Calculated properties

Ir2Sb2TaY (Pmn21)
functional: DFT (r2SCAN)
shear modulus: 68 GPa
Young's modulus: 176 GPa

Na3GaV2O4 (C2/m)
functional: DFT (r2SCAN)
shear modulus: 45 GPa
Young's modulus: 115 GPa

gadolinium orthoferrite (FeGdO3), (100) facet
functional: DFT (r2SCAN)
surface energy: 1.37 J/m²

AsSiTa (P4/nmm), spin-orbit: if heavy
functional: the bands' velocities (r2SCAN, with PBEsol's spin-orbit correction)
plasma energy in r2SCAN, with any correction for spin-orbit coupling: 2.23 eV

Ni5Sb5YZr3 (P1)
functional: r2SCAN with independent particles and HSE06's gap, at long wavelengths
long-wave birefringence by independent particles: 0.032
long-wave refractive index by independent particles: 4.07

Al3Si2(011) slab (Pmma)
functional: DFT (r2SCAN)
surface energy: 1.09 J/m²

CrLiO6Te2 (P3)
functional: r2SCANh
theoretical least direct gap: 4.06 eV
theoretical band gap with spin-orbit coupling: 3.90 eV
density: 4.99 g/cm³
energy above competing phases: 20 meV/atom

half-Heusler NiSbTi
functional: r2SCAN+rVV10
shear modulus: 68 GPa
Young's modulus: 176 GPa

PaRu2Y2 (Fdd2)
functional: DFT (r2SCAN)
density: 8.85 g/cm³
energy above competing phases: 42 meV/atom
cohesive energy: 5.94 eV/atom
states at Fermi level: 1.08 per eV per atom

kyanite-type Al2GeO5 (P-1), temperature: 300
functional: Boltzmann equation in r2SCAN
mean lattice thermal conductivity at 300 K by the Boltzmann equation in r2SCAN: 21.52 W/(m K)
lattice thermal conductivity in r2SCAN at 300 K in the worst direction: 19.2 W/(m K)
ratio of the best direction's lattice thermal conductivity to the worst's at 300 K by the Boltzmann equation in r2SCAN: 1.27
mean width of the phonons, as a share of their frequency, at 300 K by the Boltzmann equation in r2SCAN: 0.82 %
share of the lattice thermal conductivity that is tunnelling between modes at 300 K by the Boltzmann equation in r2SCAN: 2.94 %

HfLiPtTl (F-43m)
functional: hybrid DFT (HSE06)
theoretical band gap: 1.28 eV

Nb3S10W2 (P-3m1)
functional: r2SCAN, from the optical spectrum
plasma energy of the free electrons: 3.27 eV